We ran HSE06 on Ta on Hf's site next to Y on Hf's site in monoclinic HfO2 [P21/c] (in its lowest form at each charge) (remark: not checked against measurements) and found that its relaxation volume in charge state 0 is 3.2 Å³, its slope of the defect formation energy versus biaxial strain in the (001) plane (tensile positive) for charge state 0 is -51 meV/% and its formation energy change per unit tensile strain under [100] uniaxial stress, defect charge 0 is -19 meV/%.